DD-PBE0 on HSE06 geometries run on alpha-quartz silicon dioxide in P3_221, V_O-H_i, charge 0, spin 1/2, about C1 symmetry, nucleus: O with 2 Si at 1.62 to 1.64 Å, 1.64 Å from the atom with the most spin (remark: this charge is never the stable one) finished: a_iso(¹⁷O) = -51.0 MHz, axial component of the ¹⁷O hyperfine tensor, (A∥ − A_iso)/2 = -12.0 MHz, CQ(¹⁷O) = -4.83 MHz, spin density integrated over the atom's Voronoi cell = 0.070 electrons
PBEsol on HSE06 geometries run on monoclinic hafnia, N_i-N_i, charge +1, spin 1/2, about C1 symmetry, nucleus: O with 1 N at 1.44 Å and 3 Hf at 2.13 to 2.33 Å, 2.17 Å from the atom with the most spin (remark: this charge is never the stable one) finished: a_iso(¹⁷O) = -9.70 MHz, axial component of the ¹⁷O hyperfine tensor, (A∥ − A_iso)/2 = -19.4 MHz, CQ(¹⁷O) = -11.3 MHz, spin density integrated over the atom's Voronoi cell = 0.102 electrons